Calculated properties

NbWSi4 (space group No. 11), (010) face, 6.9 Å thin film
functional: DFT-PBEsol
N(E) within ~0.2 eV of EF: 0.671 states/eV per atom

ZrTi3Mo4Si8 (space group No. 5)
functional: DFT-PBEsol
unit-cell parameter a: 5.909 angstrom
lattice constant b: 10.26 angstrom
unit-cell parameter c: 8.431 angstrom